Calculated properties

crystal & symmetry & method & energy of formation [eV/atom] \\
\hline
cubic Na$_{4}$Ag$_{3}$PbF$_{12}$ & Im-3 & DFT-r2SCAN & -2.2 \\
orthorhombic TlCuZrF$_{7}$ & Cmcm & r²SCAN+U & -3.0 \\
trigonal KLiRuF$_{6}$ & P312 & DFT-r2SCAN & -2.6 \\
monoclinic Ag$_{2}$Al$_{2}$SnS$_{6}$ & C2/m & DFT-r2SCAN & -0.7 \\
Y4Bi2PSe & P2/m & r²SCAN+rVV10 & -1.5 \\
tetragonal NbNiIr$_{2}$ & P4/mmm & DFT-r2SCAN & -0.5 \\
hexagonal ErPdZn & P-62m & DFT-r2SCAN & -0.8 \\
monoclinic Li$_{4}$Cu$_{3}$Cr$_{3}$Sb$_{2}$O$_{16}$ & Cm & r²SCAN+U & -1.8 \\
tetragonal CaY$_{4}$Au$_{5}$ & P4/mmm & DFT-r2SCAN & -0.9 \\
tetragonal LaNiZn$_{2}$Ga & P4/mmm & DFT-r2SCAN & -0.4 \\
tetragonal TiTaSb & I4/mmm & DFT-r2SCAN & -0.4 \\
Sc2Pd2Ga & Immm & DFT-r2SCAN & -0.8 \\
triclinic RbTcHCl$_{6}$ & P1 & r²SCAN+rVV10 & -1.3 \\
orthorhombic FePd$_{8}$In$_{2}$ & Immm & DFT-r2SCAN & -0.3 \\
HfTiGaC & P-3m1 & DFT-r2SCAN & -0.8 \\
monoclinic Cs$_{3}$LiU$_{2}$S$_{6}$ & C2/m & r²SCAN+rVV10 & -1.7 \\
Zr5In6 & Immm & DFT-r2SCAN & -0.3 \\
orthorhombic Gd$_{3}$YAu$_{4}$ & Pmm2 & DFT-r2SCAN & -0.9 \\
rhombohedral TiVC$_{2}$ & R-3m & DFT-r2SCAN & -0.8 \\
triclinic V$_{4}$O$_{5}$F$_{7}$ & P1 & r²SCAN+U & -2.8 \\
Ba3InGe & Fmmm & DFT-r2SCAN & -0.6 \\
monoclinic Li$_{2}$PbPuSe$_{4}$ & P2/m & DFT-r2SCAN & -1.3 \\
tetragonal SrNiRhGe$_{2}$ & I-4m2 & DFT-r2SCAN & -0.6 \\
Cd6RhO8 & Fm-3m & DFT-r2SCAN & -1.2 \\